First-principles data

According to r2SCAN, La₅Ru₃Al₂ (space group I2₁3, No. 199) (r2SCAN-relaxed structure) has a ballistic conductance per unit area across the (001) plane of 0.242 ×10¹⁵ S/m², a ballistic conductance per unit area across the (110) plane of 0.241 ×10¹⁵ S/m² and a ballistic conductance per unit area across the (111) plane of 0.242 ×10¹⁵ S/m². At the transition-state theory on rev-vdW-DF2//r2SCAN+rVV10 level, bis(ethylcyclopentadienyl)ruthenium adsorbed on a full inhibitor layer of bis(dimethylamino)dimethylsilane (bound by SiMe2(NMe2)2 → SiC4H12N* + C2H6N*; 1.3 per nm²), less one molecule per cell, on clean (110) facet of W (lateral cell area: 1.48 nm²) (remark: not checked against measurements; with estimated vibrations) shows an Arrhenius activation energy of molecular desorption at 250 °C of 3.08 eV, a base-10 logarithm of the rate constant for desorption of the intact molecule in s⁻¹ at 150 °C of -18.0, a base-10 logarithm of the rate constant for desorption of the intact molecule in s⁻¹ at 250 °C of -10.9 and a base-10 logarithm of the rate constant for desorption of the intact molecule in s⁻¹ at 350 °C of -6.2. According to r2SCAN, the 12 O atoms (those within 4 Å of the defect) at interstitial H (charge -1; as H on metal; nearest metals Ga at 1.5 Å, Zn at 2.6 Å, Ga at 3.0 Å, Ga at 3.0 Å and Ga at 3.1 Å) in amorphous In-Ga-Zn oxide (In:Ga:Zn = 1:3:2) (remark: not checked against measurements; a learned potential made the glass; usually not the lowest form at this charge; without the cell's charged background, about 0.2 eV higher per unit of positive charge) has a site-averaged initial-state O 1s CLBE shift relative to the same sites without the defect of -0.26 eV. According to r2SCAN+rVV10//rev-vdW-DF2, the reaction CNH* → NH* + C* on the Si-terminated tetragonal MoSi₂(112) surface (remark: the same calculation in rev-vdW-DF2 missed its lab check; the barrier may be too low, as DFT didn't follow the whole path) has an E_a from the adsorbed reactant of 1.02 eV. According to rev-vdW-DF2, the band of the bend of OH bonded to two Hf (the highest in wavenumber of 4 such; one mode per cell) at the reacting site after the step O-H* + Hf(OMe)4 → O-Hf(OMe)3* + MeOH on hydroxylated m-HfO₂(1̄11) surface (OH coverage: 2.3 nm⁻² terminal, 2.3 nm⁻² bridging) (lateral cell size 1.3 nm²) (remark: not checked against measurements; the product may have lower forms) has an infrared intensity I_⊥ (per cell, field perpendicular to the surface plane) of 2.5 km/mol. At the rev-vdW-DF2 level, SiH(CH₃)₂ on the (111) surface of iridium (remark: this method missed its lab check; some starts fell apart, so it may be short-lived) shows a reaction energy to form it from the gases CH₄, SiH₄ and H₂ of -0.85 eV. According to transition-state theory on PBEsol with r2SCAN+rVV10's prefactor, a single Co adatom on the Mo_0.75Sn_0.25 top layer of Mo(110) (remark: not checked against measurements; the added element's arrangement is assumed) has a Γ_hop per path in the easiest direction at 25 °C of 7.8e-07 s⁻¹, a Γ_hop per path in the easiest direction at 100 °C of 0.0042 s⁻¹, a Γ_hop per path in the easiest direction at 250 °C of 76 s⁻¹ and a Γ_hop per path in the easiest direction at 400 °C of 17000 s⁻¹. According to RPBE + Boltzmann transport, Li₂AgIn (space group F4̄3m, No. 216) (remark: the same calculation in r2SCAN missed its lab check) has an intrinsic (phonon-limited) resistivity ρ at 295 K of 9.73 μΩ cm, an intrinsic (phonon-limited) resistivity ρ at 373 K of 12.5 μΩ cm and an intrinsic (phonon-limited) resistivity ρ at 673 K of 23.0 μΩ cm. According to r2SCAN, an O atom (bonded to 4 Ga; 2.85 Å from the defect) at an O vacancy holding two H (charge +2; as one H on metal and a hydroxyl; the missing O was bonded to 1 In and 3 Ga; nearest metals Ga at 1.9 Å, Ga at 2.2 Å, Ga at 2.3 Å, In at 2.5 Å and Ga at 3.6 Å) in amorphous ternary oxide containing indium and gallium in a mole ratio of 1 to 5 (remark: such values missed their lab check; a learned potential made the glass) has a ¹⁷O NMR quadrupolar coupling parameter C_Q of -4.28 MHz and an EFG asymmetry parameter η of 0.51. According to r2SCAN on HSE06 geometries, the F–F complex (F_C–Fᵢ) in 4H-SiC (4H polytype, charge +1, spin 1/2, on the quasi-cubic site of C, about C1 symmetry, nucleus: Si with 1 F at 1.76 Å and 3 C at 1.83 to 1.85 Å, 3.51 Å from the atom with the most spin) (remark: probably depends on the cell's size; the isotropic part lacks core polarization) has an isotropic part of the ²⁹Si hyperfine tensor of -19.5 MHz and an anisotropic part b of the silicon-29 hyperfine interaction (where A∥ = a + 2b) of -7.65 MHz. According to HSE06 ΔSCF on r2SCAN+rVV10 geometries, an S atom (in CH3O3S, which has no bond to the surface; bonded to 3 O and C; accepting an H bond from O) of reacted MeSO3H (split into CH3O3S (with no bond to the surface) and H (on O)) on hydroxylated α-Al₂O₃ (0001) facet with bridge-bonded OH at a surface concentration of 15.3/nm² (surface coverage 0.73 nm⁻²) (remark: not checked against measurements; other products may be lower) has a ΔBE(S 2p3/2) vs. S bonded to 3 O and C in CH3SO3H(g) of -2.55 eV. At the r2SCAN with semicore states level, an O atom (bonded to 1 In and 2 Ga at 1.85 to 2.11 Å) in amorphous In-Ga oxide (In:Ga = 1:1) (defect-free, quenched sample 4) (remark: such values missed their lab check; a learned potential made the glass) shows a ¹⁷O NMR quadrupolar coupling parameter C_Q of 5.66 MHz. According to detailed balance with unit sticking on optB88-vdW//rev-vdW-DF2, AlH₂Br on Al-terminated Al₃Ta(110) (remark: the same calculation in rev-vdW-DF2 missed its lab check on binding energies) has a log10 of the desorption rate constant in s⁻¹ at 200 °C of -4.4, a log10 of the desorption rate constant in s⁻¹ at 300 °C of -0.7 and a log10 of the desorption rate constant in s⁻¹ at 400 °C of 1.9. At the r2SCAN+rVV10 level, BF3 adsorbed on bare Co(0001) (coverage 1.19 per nm², intact) shows a shortest non-bonded adsorbate F to surface Co distance of 3.03 angstrom and a largest B-F bond length change upon adsorption of 0.005 angstrom. According to r2SCAN+rVV10, tetrakis(dimethylamido)hafnium adsorbed on methylated amorphous SiO2 (a model of SiOCH), with 2.8 Si-CH3 and 1.4 OH per nm² (1.45 nm² cell) (remark: one patch of a glass that a learned potential made; the slab may have a lower form) has a difference in cell dipole moment, after minus before adsorption (positive if its positive end points outward) of 0.34 e Å, a ΔE_ZPE of adsorption of 0.16 eV and a harmonic entropy change of adsorption, ΔS_ads(250 °C, 1 bar) of -275 J/(mol K). At the r2SCAN level, an O atom (bonded to 4 In at 2.14 to 2.25 Å) in In₂O₃ in the amorphous phase (quenched, defect-free, sample ID 3) (remark: such values missed their lab check; a learned potential made the glass) shows a ¹⁷O NMR quadrupolar coupling parameter C_Q of 1.87 MHz and an EFG asymmetry parameter η of 0.54.